When a hydroxyl's H at an O vacancy holding two H (charge +2) in amorphous InGaZnO₄ quenched at 3 K/ps is calculated with DFT-r2SCAN (remark: such values missed their lab check, which had only other elements; a learned potential made the glass; some sites include a lasting rearrangement of the glass), the absolute ²H quadrupole coupling constant C_Q, averaged over 8 sites is 0.238 MHz, the ²H C_Q magnitude (min. of 8 sites) is 0.147 MHz, the magnitude of the ²H NQCC C_Q, highest of 8 sites is 0.295 MHz and the variability (1 SD) in the magnitude of the ²H QCC (C_Q) across 8 sites is 0.048 MHz.
When the pre-reaction complex of the gas-phase protolysis Ta(OH)₃F₂ + H₂O → Ta(OH)₄F + HF (spin multiplicity 1) is calculated with ωB97X-D3(BJ), the r_H–F (bond formed during the reaction) is 2.33 angstrom and the Mayer bond order of the H–F bond formed in the reaction is 0.00.
When N occupying the oxygen site in amorphous 2:3:1 In-Ga-Zn oxide is calculated with DFT-r2SCAN (remark: a learned potential made the glass; not checked against measurements, and a related check on crystals missed; a single hole may be bound too weakly), the std. dev. over sites of the effective correlation energy U is 0.64 eV.
We ran DFT-r2SCAN on vacancy-mediated migration of germanium in TiRu (No. 221) (substitutional on the Ti site, paired with V_Ti) (remark: not checked against measurements; an upper bound; activation energies built on it missed their lab check) and found that its 3D migration barrier is 2.71 eV and its maximum saddle-point energy of the dopant-moving jumps, with the lowest dopant–vacancy pair as zero is 1.88 eV.
When the reaction of TiF₄(g) with 4 SiCl₄(g) and 8 H₂(g) to give TiSi₂(s), 2 SiF₂(g) and 16 HCl(g) is calculated with r2SCAN+rVV10//rev-vdW-DF2 (remark: this method missed its lab check, putting depositions too far uphill), the reaction energy (electronic) is 15.49 eV, the reaction free energy at 200 °C with each gas at 1 bar is 11.34 eV, the reaction free energy at 300 °C with each gas at 1 bar is 10.49 eV and the reaction free energy at 400 °C with each gas at 1 bar is 9.65 eV.
When substitutional erbium on the gallium site in cubic gallium(III) antimonide (neutral charge state, relaxed off-site Er, interstitial-vacancy-like configuration) is calculated with DFT-r2SCAN, the interatomic distance from Er to each of its 3 nearest Sb among the neighbours of Er and of its original site is 2.93 angstrom, the longitudinal force constant between Er and each of the 3 nearest Sb atoms neighboring it or its starting site is 4.7 eV/Å², the interatomic distance from Er to each of its 3 nearest Ga among the neighbours of Er and of its original site is 2.99 angstrom, the longitudinal force constant between Er and each of the 3 nearest Ga atoms neighboring it or its starting site is 2.5 eV/Å², the interatomic distance between Er and the 4th through 6th closest of the antimony atoms adjacent to it or to its unrelaxed position is 3.28 angstrom and the k_stretch(Er–Sb) for the 4th–6th closest Sb to Er among those adjacent to it or to its initial site is 1.2 eV/Å².
When gaseous IrCl2 (name: iridium dichloride) is calculated with binary-encounter-Bethe (BEB) theory on G0W0 levels//ωB97X-D3(BJ) (remark: not checked against measurements), the electron-impact total ionization cross section (TICS) at 10 eV is 0.00678 Å², the electron-impact total ionization cross section (TICS) at 12 eV is 0.353 Å², the electron-impact total ionization cross section (TICS) at 15 eV is 2.07 Å², the electron-impact total ionization cross section (TICS) at 20 eV is 5.22 Å², the electron-impact total ionization cross section (TICS) at 30 eV is 9.18 Å² and the electron-impact total ionization cross section (TICS) at 50 eV is 12.2 Å².
When the magnesium-hydrogen pair (Mg_Sc–Hᵢ) in cubic scandium sesquioxide (charge 0, C1 symmetry, local vibrational mode: the 2nd highest of 3, a bend or wag of H across its bond to O) is calculated with PBEsol at r2SCAN's lattice, the ω_harm is 1202 cm⁻¹.
We ran DFT-HSE06 on a carbon interstitial in monoclinic hafnium(IV) oxide (No. 14) (remark: a lower state may be missing; the host's gap may be too narrow; this method missed its lab check) and found that its (+/2-) transition level above the valence band is 3.67 eV and its (+/2-) transition level below the conduction band is 2.05 eV.
When an In atom (bonded to 6 O; 2.80 Å from the defect) at an O vacancy with one H 3.2 Å away (charge -1; as H on metal; the missing O was bonded to 3 In and 1 Ga; the metals nearest to the vacant site are Ga at 1.7 Å, In at 1.8 Å, In at 2.5 Å, Ga at 3.6 Å and Ga at 3.7 Å) in indium gallium oxide (amorphous, 1 In per 1 Ga) is calculated with LAK on r2SCAN geometries (remark: such values missed their lab check, which had only other elements; a learned potential made the glass; metals trap two of the electrons, and in HSE06 such forms are almost never as stable as charge +1), the ¹¹⁵In nuclear quadrupole coupling constant (C_Q) is -176 MHz.
When the calcium-vacancy pair (Ca_Ga–V_Ga) in monoclinic gallium sesquioxide (on Ga bonded to 4 O at 1.84 Å on average and Ga bonded to 6 O at 2.00 Å on average, magnetization 2 μB per cell at charge 0 and 1 μB per cell at charge -1) is calculated with HISS (remark: the same atoms are lower as another defect; the host also self-traps holes; from an extrapolated curve; such barriers missed their lab check, and real ones can be far lower), the classical hole capture barrier at charge -1 from the configuration coordinate diagram is 0.21 eV.
When ZnTe (F-43m) at a substitutional Sb doping level of 5.6×10²⁰ cm⁻³ (Te-site dopant fraction x = 3.12%) (periodically arranged neutral impurities, cell dimensions from r2SCAN+rVV10 for the undoped crystal, no spin-orbit interaction) is calculated with DFT-r2SCAN (remark: not checked against measurements), the hole Fermi energy Ev − EF of the undoped host at equal hole density in the rigid-band approximation is 0.160 eV and the DOS(EF) of the pristine host under equivalent rigid-band hole doping is 5.3e+21 per eV per cm³.
We ran r2SCAN+rVV10 on Si(111)-(2×2) with adatoms and rest atoms and 0.7 HCl nm⁻² adsorbed on the initially clean surface (1.53 nm² slab cell) (remark: a rebuilt layer, which a real surface needn't reach) and found that its avg. Bader partial charge, added Cl on 1 Si is -0.78 e and its ⟨d(Cl–Si)⟩ for added Cl bonded to 1 Si is 2.089 angstrom.
We ran r2SCAN + one-dimensional multiphonon theory with HSE06 coupling on substitutional manganese on the titanium site in rutile titanium(IV) oxide (spin state with total moment 3 μB for defect charge 0 and 4 μB for defect charge -1) (remark: depends on the cell's size; from an extrapolated curve; such values missed their lab check badly, and real capture can be far faster) and found that its electron trapping cross-section at 300 K, direct multiphonon mechanism, trap charge 0 before capture is 3.4e-16 cm².
We ran RPBE at r2SCAN's lattice on Al on La's site next to Ge on La's site in hexagonal La2O3 (P-3m1) (charge -1, C1 but nearly Cs symmetry, local vibrational mode: the highest of 4, mainly a stretch of O-Al) (remark: its lab check passed, but had no case like this) and found that its ω_harm is 694 cm⁻¹.
We ran r2SCAN with a full core hole on an O atom (neighbours Ga at 1.76 Å (which has 4 O), Ga at 1.77 Å (4 O); 3.58 Å from the defect) at an O vacancy (charge +2; the missing O was bonded to 3 Ga and 1 Zn; nearest metals Ga at 2.4 Å, Ga at 2.4 Å, Ga at 2.5 Å, Zn at 2.7 Å and Zn at 3.0 Å) in gallium zinc oxide (amorphous, 2 Ga per 1 Zn) (broadened by 1 eV, energy scale aligned to the experimental peak of ZnO) (remark: such values missed their lab check; a learned potential made the glass; includes a lasting rearrangement of the glass) and found that its leading-edge position of the O K-edge XAS at σ_abs = 0.25 Mb is 531.51 eV, its centre of gravity of the oxygen K-edge X-ray absorption spectrum over 528–548 eV is 538.56 eV, its position of the 1st of 3 absorption peaks at the O K edge is 534.3 eV, its hν at the 2nd of 3 O K-edge absorption maxima is 538.4 eV and its energy of the 3rd of 3 peaks in the O K-edge XAS spectrum is 546.1 eV.
We ran DFT-HSE06 on an N atom (bonded to 3 Si at 1.77 to 1.81 Å; 4.6 Å from the defect's centre; 5.2 Å into the amorphous Si3N4 from the other interface) at an N vacancy (charge 0; spin moment 1 μB; 6.2 Å into the amorphous Si3N4 from the interface) in a stack of SiO₂/Si₃N₄ stack (remark: one small model of the interface) and found that its IAO atomic charge of nitrogen in the electronic ground state is -1.09 e.
We ran DFT-r2SCAN on a Ga atom (bonded to 4 O; 3.73 Å from the defect) at an O vacancy with one H 4.1 Å away (charge +1; as H on metal; the missing O was bonded to 3 Ga; the metals nearest to the vacant site are Ga at 2.2 Å, Ga at 2.6 Å, Ga at 2.9 Å, Ga at 3.1 Å and Ga at 3.1 Å) in indium gallium oxide (amorphous, 1 In per 5 Ga) (remark: such values missed their lab check; a learned potential made the glass) and found that its ⁷¹Ga quadrupole coupling constant (C_Q) is -18.2 MHz and its η (EFG) is 0.83.
When interstitial H in the SiO₂/Ge(001) interface region (d = 4.2 Å into Ge, interface 2, q = +1: bonded to 2 Ge, q = -1: bonded to 1 Ge, EF at VBM of Ge, referenced to H₂ molecules) is calculated with HISS (remark: one site in one model; its depth differs with its charge; not checked against measurements), the defect formation energy in charge state +1 is 0.91 eV and the defect formation energy in charge state -1 is 2.10 eV.
When an O atom (bonded to 4 Zn; 2.94 Å from the defect) at an O vacancy (charge 0; the missing O was bonded to 4 Zn; nearest metals Zn at 1.5 Å, Zn at 1.5 Å, Zn at 1.9 Å, Zn at 2.4 Å and Zn at 3.4 Å) in amorphous Ga-Zn oxide (Ga:Zn = 1:5) is calculated with LAK on r2SCAN geometries (remark: such values missed their lab check; a learned potential made the glass), the ¹⁷O C_Q is 1.70 MHz.
We ran HSE06 ΔSCF on r2SCAN+rVV10 geometries on a surface Zr atom (bonded to 6 O, and to N of the adsorbate; 1.0 Å below the adsorbate-free surface's top heavy atom; one of 3 alike) beside intact adsorbed ZrCp(NMe2)3 on clean monoclinic ZrO₂(1̄11) slab (coverage = 0.75/nm2) (remark: its lab check passed, but had no case like this; its calibration, in a metal, may not carry over; less sure for a transition metal in a compound) and found that its binding energy Eb of the zirconium 3d5/2 level with respect to the vacuum level of the surface without adsorbates (calibrated to one measured line) is 186.75 eV.
When one extra Sb atom in TaTiN₂ (No. 141) (ordered alloy, replacing one N, which is displaced (kick-out)) is calculated with DFT-r2SCAN, the Bader charge on Sb is -0.92 e, the magnetic moment on the Sb atom is 0 μ_B, the relaxation volume is 34.8 Å^3, the minimum Sb-Ti distance is 2.45 angstrom, the minimum Sb-Ta distance is 2.53 angstrom and the minimum Sb-N distance is 2.74 angstrom.
When an adatom of As on free-standing monolayer 2H-WS2 is calculated with DFT-HSE06 (remark: a charge is only barely stable; such values missed their lab check), the (0/-) acceptor level above the valence band is 2.36 eV, the (0/-) acceptor level below the conduction band is 0.00 eV and the (0/-1) charge transition level relative to the vacuum level is -3.75 eV.
When the scandium-nitrogen pair (Sc_Al–Nᵢ) in wurtzite aluminium nitride (No. 186) (energetically preferred configuration in each charge state) is calculated with DD-r2SCAN (remark: not checked against measurements), the lowest principal elastic dipole moment at charge -1 and EF = Ev (positive sign: defect expands the lattice) is 7.7 eV, the elastic dipole tensor, middle principal component, q = -1, EF at VBM, positive if the defect expands the lattice is 32.2 eV and the largest principal elastic dipole component, q = -1, Fermi level referenced to and set at the VBM (positive sign for lattice dilation) is 32.4 eV.
When the etch step (*O)SiF3 + HF(g) + iPrOH(g) → *OH + CH3(CH(CH3)(OH))(g) + SiF4(g) (HF breaking the last Si-O back bond, with iPrOH as the proton's relay; once the site has reacted with 2 HF) on SiO₂ (amorphous, OH surface density 4.1/nm²) (Si site with initial Si-F bond lengths of 1.56, 1.57 and 1.57 Å and Si-O of 1.60 Å, cleavage of the 1.60 Å bond, 1.45 nm² surface cell) is calculated with HSE06-D3(BJ)//r2SCAN+rVV10 with a CCSD(T) cluster correction (remark: not checked against measurements; one patch of a glass that a learned potential made; one site of one small amorphous model; the surface is metastable, as it has a lower form), the energy change on co-adsorbing the two unreacted molecules (negative means bound) is -1.22 eV, the ΣE(isolated products) − ΣE(isolated reactants) is -0.16 eV, the E(adsorbed products) − E(separated reactants) is -0.74 eV and the energy required to desorb both gaseous products is 0.57 eV.
When a Ga atom (bonded to 4 O; 3.42 Å from the defect) at an O vacancy holding one H (charge +1; as H on metal; the missing O was bonded to 1 Ga and 2 Zn; nearest metals Zn at 1.7 Å, Zn at 2.0 Å, Ga at 2.9 Å, Ga at 3.0 Å and Ga at 3.4 Å) in gallium zinc oxide (amorphous, 1 Ga per 1 Zn) is calculated with HSE06 on r2SCAN geometries (remark: such values missed their lab check; a learned potential made the glass), the ⁷¹Ga quadrupole coupling constant (C_Q) is 10.2 MHz.
When a neutral Si atom on C's site in diamond(111) covered with H (in-plane supercell area 0.88 nm²) is calculated with rev-vdW-DF2//r2SCAN+rVV10 (remark: r2SCAN+rVV10 missed its lab check), the E_seg, L8 → L1 (negative if favorable) is -1.65 eV, the segregation energy from layer 8 to layer 2, negative if favorable is -1.26 eV, the segregation energy from the eighth atomic layer to the third atomic layer (negative if favourable) is -0.46 eV and the E_seg, L8 → L4 (negative if favorable) is -0.09 eV.
When the reactant complex of the gas-phase protolysis TaBr5 + H2O2 → Ta(OOH)Br4 + HBr (singlet) is calculated with ωB97X-D3(BJ), the Ta-Br bond length (bond that breaks during the reaction) is 2.52 angstrom, the Ta–Br Mayer BO (bond cleaved in the reaction) is 1.01, the H-O bond length (bond that breaks during the reaction) is 0.98 angstrom, the H–O Mayer BO (bond cleaved in the reaction) is 0.93, the r_Ta–O (bond formed during the reaction) is 2.34 angstrom and the Mayer bond order of the Ta–O bond formed in the reaction is 0.37.
When N on O's site next to P on Si's site in HfSiO4 (I41/amd) (charge -1, spin 1/2, about C1 symmetry, nucleus: Si with 4 O at 1.61 to 1.63 Å, 3.65 Å from the atom with the most spin) is calculated with r2SCAN on HSE06 geometries (remark: this charge is never the stable one; the isotropic part lacks core polarization), the ²⁹Si isotropic hyperfine coupling constant is -1.49 MHz and the axial spin-dipolar term b of the ²⁹Si A-tensor (A∥ = a_iso + 2b) is -0.93 MHz.
We ran DFT-r2SCAN on substitutional carbon on the selenium site in Zn₇MgSe₈ (No. 216) (ordered alloy, 16e site, 3 Zn + 1 Mg neighbours at a mean 2.47 Å) (remark: the spin is unsure) and found that its C local moment for q = -1 (PAW sphere) is 0.35 μ_B.
We ran r2SCAN molecular dynamics on the recoil ejection of SiO from the surface of β-Si₃N₄ (101̄0) slab, initially bare and then modified by exchanging 2 N for 3 O (0.8 per nm²) (14.74 eV outward normal kick, whole SiO moiety with shared ligands, anchored by 3 Si-N and 1 O-Si bonds, Si 1.21 Å below the highest atom, 1.32 nm² cell, 0 K, 1 trajectory) and found that its restoring force on SiO at 6.9 fs is 9.07 eV/Å, its restoring force on SiO at 15.03 fs is 8.85 eV/Å, its restoring force on SiO at 25.76 fs is 4.82 eV/Å, its restoring force on SiO at 41.68 fs is 2.18 eV/Å, its restoring force on SiO at 62.26 fs is 0.23 eV/Å and its restoring force on SiO at 84.2 fs is -0.06 eV/Å.
When the reaction Al(N(CH3)2)2(Cp)* → Al(N(CH3)2)2* + (Cp)* on Al-terminated Ni2Al3(10-11) is calculated with RPBE//rev-vdW-DF2 (remark: this method puts whole depositions too far uphill; an adsorbate's ring lies on the surface, and has nearly left its metal), the surface reaction energy ΔE, each adsorbate in its own cell is -0.55 eV.